Simulation summary

formula  system  theory  remark  segregation energy from the same sort of site in bulk TiSi2 (negative if bound) (most stable site) [eV]
Mg-for-Si substitution at the (131) twin boundary of C54-TiSi₂  1.37 solute atoms per nm², with a the shortest axis and c the longest  RPBE  not checked against measurements  -0.65